First-principles data

| Crystal | Space group | Case | Functional | Remark | Result |
|---|---|---|---|---|---|
| LaFe₂P₂ | I4/mmm | - | DFT-PBE | - | density of states within about 0.2 eV of the Fermi energy 0.750 states/eV per atom; unscreened plasma energy averaged over polarisation directions 3.893 eV; intraband plasma energy for polarisation parallel to the basal plane 3.479 eV; Drude ħω_p (c-axis component) 4.612 eV; direction-averaged resistivity scaling figure of merit (ρ0λ) 11.66 10⁻¹⁶ Ω m²; basal-plane ρλ 14.81 10⁻¹⁶ Ω m² |
| Hf₂W | Fmmm | lattice fixed to that of Nb₂W | DFT-PBEsol | - | density of states within about 0.2 eV of the Fermi energy 1.246 states/eV per atom; avg. Fermi velocity vF 4.160 10⁵ m/s |
| CdSn3O4 | Pmm2 | at 3 GPa | DFT (LDA) | doubtful | density of states within about 0.2 eV of the Fermi energy 0.132 states/eV per atom |
| Ag₅AuIn₂ | C222 | +1.6% [010] uniaxial strain | LAK | doubtful: the k-mesh, or the interpolation on it, may be too coarse | density of states within about 0.2 eV of the Fermi energy 0.275 states/eV per atom |
| Hg₂SeTe | R-3m | at 1.5 gigapascals | revPBE | - | density of states within about 0.2 eV of the Fermi energy 0.579 states/eV per atom; avg. Fermi velocity vF 6.258 10⁵ m/s |
| SiGe | P6₃/mmc | - | DFT-PBEsol | - | density of states within about 0.2 eV of the Fermi energy 0.373 states/eV per atom; avg. Fermi velocity vF 11.10 10⁵ m/s |
| RuNiAl₂ | P4/mmm | +0.8% [001] uniaxial strain | PW91 | - | density of states within about 0.2 eV of the Fermi energy 0.368 states/eV per atom; avg. Fermi velocity vF 5.167 10⁵ m/s; strain energy per atom 0.664 meV atom⁻¹; uniaxial stress (tension positive) 1.997 GPa |
| KFe₂As₂ | I4/mmm | - | rev-vdW-DF2 | - | density of states within about 0.2 eV of the Fermi energy 0.852 states/eV per atom; spin polarization around the Fermi energy -63.70 %; highest spin magnetic moment among all atomic sites 0.888 Bohr magnetons |